Simulation summary

| compound | space group | system | expt. | method | remark | calculated bandgap [eV] |
|---|---|---|---|---|---|---|
| Co7PtPd6 | P4/mmm | at 16 GPa | - | WC | - | 0.00 |
| MgSnO2 | Imma | +1.5% uniaxial strain along [010] | - | HSE06@PBE | - | 2.39 |
| Ag3GeSnZn3 | Pm, monoclinic | - | - | GGA-PBE | - | 0.00 |
| BiSbSe3 | Cm, monoclinic | - | - | HSE06 hybrid DFT | doubtful: the step to a band edge, which was taken from another method's bands, may not hold here | 0.55 |
| Ca2F2O | Cmmm, orthorhombic | at 3 GPa | - | GLLB-SC | - | 6.80 |
| MoN3TaW | P3m1, trigonal | -1% biaxial strain in the (0001) plane | - | GGA-PBEsol | - | 0.00 |
| KLaO6Sn2 | P4/mmm, tetragonal | - | - | HSE06@PBE | - | 3.26 |
| AlO4Ta | Cmc21, orthorhombic | at 10 GPa | - | HSE06@PBE | - | 4.85 |
| O2Si | C2/m, monoclinic | - | O2Si (α-quartz, P3121): band gap = 8.9 eV | HSE06@PBE | - | 7.26 |
| FeAsS | P21/c | +2% biaxial strain in the (100) plane | unstrained FeAsS (P21/c): band gap = 0.78 eV | GW (G₀W₀@PBE) | - | 0.84 |
| NiPdPt2Si4 | Pm, monoclinic | at 4 GPa | - | GGA-PBEsol | - | 0.00 |
| AlGaIn2O6 | Cm, monoclinic | +1.5% biaxial strain in the (001) plane | - | PBE0@PBE | - | 4.32 |
| ordered Ge0.1Si0.9 | Imm2, orthorhombic | - | - | GFN1-xTB (tight binding) | - | 0.44 |
| AsGa | - | - | band gap = 1.42 eV (cubic, direct) | HSEsol | - | 1.36 |
| BNO2 | - | 2D sheet | - | PBE0@PBE | - | 3.19 |
| CaH2InN | P-6m2, hexagonal | at 1 GPa | - | PBE0 | - | 2.24 |
| AlAsMg10 | Amm2, orthorhombic | - | - | PBE+D3(BJ) | - | 0.00 |
| CoSiTi2 | F-43m, cubic | -1% biaxial strain in the (001) plane | - | r2SCAN meta-GGA | - | 0.30 |
| MoSeTe | P-6m2, hexagonal | -4.5% biaxial strain in the (0001) plane | - | DFT-LDA | - | 0.00 |
| Ta2O5 | Cmmm | started as P2/m | Ta2O5 (phase not stated): band gap = 3.9 eV | GLLB-SC | - | 4.51 |
| MgO | - | at 6 GPa | MgO (rocksalt, Fm-3m) at ambient pressure: band gap = 7.5 eV (direct) | PBE+D3 | - | 5.06 |
| α-AlC2Ti3 | - | - | band gap = 0 eV (MAX phase, a metal, no gap) | RPBE | - | 0.00 |
| AlSc2N3 | P-3m1 | - | - | B3LYP | - | 1.96 |
| HgGeS2 | P-6m2 | - | - | HSE06 hybrid DFT | - | 0.00 |
| Sb2Te3 | - | 2D sheet | - | GGA-PBEsol | - | 0.73 |
| AlGa2InSb4 | Pm, monoclinic | - | - | mBJ | - | 0.34 |
| FeB-type SiTi | - | - | band gap = 0 eV (metallic, no gap) | AM05 | - | 0.00 |
| MoPt2Ta | Pmm2, orthorhombic | - | - | r2SCAN+SOC | - | 0.00 |
| CuGaS2 | P3m1 | -3% biaxial strain in the (0001) plane | unstrained CuGaS2 (chalcopyrite, I-42d): band gap = 2.5 eV (298 K) | PBE+D3 | - | 0.00 |
| HfO2PbS | P4/mmm, tetragonal | at 3 GPa | - | LAK | - | 2.15 |
| AsClLaRb | R3m, rhombohedral | - | - | PBE0@PBE | - | 3.34 |
| LaNaO2 | R-3m, rhombohedral | - | - | GGA-PBE | - | 4.05 |